Simulation summary

O-deficient site (V_O) with added N close to the a-Al2O3/a-In3GaZn2O8 interface, 2.6 Å into the amorphous In3GaZn2O8 from interface 1 by TASK (remark: one site in one model; a metastable level in HSE06; the glass itself may hold the carrier; the defect moves or rebonds away from this site; includes a wider rearrangement of the stack; the same calculation in HSE06 missed its lab check) => transition level above valence band of amorphous In3GaZn2O8 (+4/+3) 1.36 eV, transition level above valence band of amorphous In3GaZn2O8 (+3/+2) 0.90 eV